Computed values

calcium copper platinum germanide CaCuPtGe2 (I-4m2, No. 119); PET-OMAD-S (machine-learned potential); elastic modulus C44: 30.96 GPa; Poisson's ratio (Voigt–Reuss–Hill average): 0.365; polycrystalline longitudinal sound velocity: 3.983 km s⁻¹; transverse elastic wave velocity in the polycrystal: 1.838 km s⁻¹; Debye temperature (elastic): 236.4 K
lanthanum uranium arsenide LaUAs2 (P4/mmm, No. 123), (110) surface plane, thickness t = 11.8 Å; MGGAC; total magnetic moment per atom: 0.72 Bohr magnetons per atom